DFT results

According to r2SCAN+SOC, a 2D form of rhombohedral Sc2PTe2 (R-3m) (3 layers thick) has an electron work function of 5.6 eV.